Task: estimate the r²SCAN+rVV10 result for C11H11CuN3O8 (P-1, #2).
Answer: shortest O–H distance 0.98 Å, shortest N–H distance 1.05 Å, shortest C–H distance 1.08 Å, shortest O–N distance 1.23 Å, shortest C–O distance 1.24 Å and shortest C–N distance 1.32 Å

Q: What does DFT-r2SCAN give for IrMgPtZn (F-43m, #216)?
A: The shortest Ir–Zn distance is 2.65 Å, the shortest Mg–Ir distance is 2.65 Å and the shortest Mg–Pt distance is 2.65 Å.

Task: estimate the DFT-r2SCAN result for Cs2Eu(CO3)2 (R-3m).
Answer: shortest C–O distance 1.29 Å, shortest Eu–O distance 2.48 Å and shortest Cs–O distance 3.07 Å

Q: What does r²SCAN+rVV10 give for Cl12Cs4PbSn3 (Im-3m, #229)?
A: The shortest Sn–Cl distance is 2.74 Å, the shortest Pb–Cl distance is 2.81 Å and the shortest Cs–Cl distance is 3.92 Å.

Q: What does r²SCAN+rVV10 give for BaInRb2Sb2 (Pmc21, #26)?
A: The shortest In–Sb distance is 2.88 Å, the shortest Ba–Sb distance is 3.55 Å and the shortest Rb–Sb distance is 3.58 Å.

Q: What does DFT-r2SCAN give for Cd2Tb (P6/mmm, #191)?
A: The shortest Cd–Cd distance is 2.83 Å and the shortest Tb–Cd distance is 3.33 Å.

Task: estimate the DFT-r2SCAN result for K2NaIrO6 (Fm-3m).
Answer: shortest Ir–O distance 1.84 Å, shortest Na–O distance 2.30 Å and shortest K–O distance 2.94 Å

Task: estimate the r²SCAN+rVV10 result for AuCaLaSe3 (P21/m, #11).
Answer: shortest Au–Se distance 2.65 Å, shortest La–Se distance 2.97 Å and shortest Ca–Se distance 3.00 Å

Q: What does r²SCAN+rVV10 give for Tl4Pu3TiS8 (R-3m)?
A: The shortest Ti–S distance is 2.57 Å, the shortest Pu–S distance is 2.76 Å and the shortest Tl–S distance is 3.16 Å.

Task: estimate the DFT-r2SCAN result for CoIrTi2 (P4/mmm, #123).
Answer: shortest Ti–Co distance 2.59 Å and shortest Ti–Ir distance 2.69 Å

Q: What does DFT-r2SCAN give for CoFe3Mo2 (P63/mmc, #194)?
A: The shortest Fe–Fe distance is 2.36 Å, the shortest Fe–Co distance is 2.39 Å and the shortest Mo–Fe distance is 2.75 Å.

Task: estimate the DFT-r2SCAN result for AlCa2Rh3Si4 (P-4m2, #115).
Answer: shortest Rh–Si distance 2.39 Å, shortest Al–Si distance 2.51 Å and shortest Ca–Si distance 3.08 Å

Q: What does r²SCAN+U give for K3MgV2F9 (P-3m1)?
A: The shortest Mg–F distance is 1.98 Å, the shortest V–F distance is 2.07 Å and the shortest K–F distance is 2.88 Å.

Q: What does r²SCAN+U give for F5FeMg (P21/c, #14)?
A: The shortest Fe–F distance is 1.86 Å and the shortest Mg–F distance is 1.93 Å.

Task: estimate the DFT-r2SCAN result for PbLaO (P4/nmm).
Answer: shortest La–O distance 2.39 Å and shortest Pb–Pb distance 3.23 Å

Task: estimate the DFT-r2SCAN result for Pt3Rb2S6U (Fmmm, #69).
Answer: shortest Pt–S distance 2.35 Å, shortest U–S distance 2.74 Å and shortest Rb–S distance 3.31 Å

Task: estimate the DFT-r2SCAN result for Ag2Al3Au8 (Cmmm, #65).
Answer: shortest Au–Al distance 2.58 Å and shortest Ag–Au distance 2.82 Å

Q: What does DFT-r2SCAN give for H14NaO24P8Sc3 (P-1, #2)?
A: The shortest H–O distance is 0.98 Å, the shortest H–P distance is 1.40 Å, the shortest P–O distance is 1.50 Å, the shortest Sc–O distance is 2.06 Å and the shortest Na–O distance is 2.33 Å.

Task: estimate the r²SCAN+rVV10 result for As2Ba6NS (P21/c, #14).
Answer: shortest Ba–N distance 2.72 Å, shortest Ba–S distance 3.07 Å and shortest Ba–As distance 3.29 Å

Task: estimate the DFT-r2SCAN result for C2InNb4Sn (P-6m2, #187).
Answer: shortest Nb–C distance 2.19 Å, shortest Nb–Sn distance 2.98 Å and shortest Nb–In distance 3.04 Å

Task: estimate the DFT-r2SCAN result for Au10In2Sr (Fmmm, #69).
Answer: shortest Au–Au distance 2.76 Å, shortest Au–In distance 2.84 Å and shortest Sr–Au distance 3.23 Å

Task: estimate the DFT-r2SCAN result for Ca3Ga9Zn2 (Immm, #71).
Answer: shortest Ga–Ga distance 2.55 Å, shortest Zn–Ga distance 2.59 Å and shortest Ca–Ga distance 3.11 Å

Task: estimate the r²SCAN+rVV10 result for AuBi2Y (I4/mmm, #139).
Answer: shortest Au–Bi distance 2.98 Å, shortest Y–Au distance 3.20 Å and shortest Bi–Bi distance 3.24 Å

Task: estimate the DFT-r2SCAN result for INiO6Pb (P312, #149).
Answer: shortest I–O distance 1.89 Å, shortest Ni–O distance 1.95 Å and shortest Pb–O distance 2.53 Å